{"compound": "O vacancy with added N near the amorphous ZrO2/amorphous Al2O3 interface", "system": "distance from interface 1 into the amorphous Al2O3: 0.1 Å", "method": "HISS", "remark": "one site in one model; a metastable level in HSE06; the same calculation in HSE06 missed its lab check", "Et − Ev (+1/0), a-ZrO2 [eV]": 3.35}